compound, symmetry, theory, result
TiMoCu, P4/nmm, r²SCAN, density 7.93 g/cm³; energy above competing phases -29 meV/atom; cohesive energy 4.90 eV/atom; states at Fermi level 0.50 per eV per atom
Li₃SmSb₂, "P3̄m1, No. 164", r²SCAN, density 5.22 g/cm³; energy above competing phases -19 meV/atom; states at Fermi level 0.01 per eV per atom
CaCu2S2, P-3m1, r2SCAN+rVV10, density 4.55 g/cm³; energy above competing phases 16 meV/atom; cohesive energy 4.44 eV/atom
Lu₃O₄Cl, "R3̄m, No. 166", r²SCAN, density 8.66 g/cm³; energy above competing phases 93 meV/atom; cohesive energy 6.80 eV/atom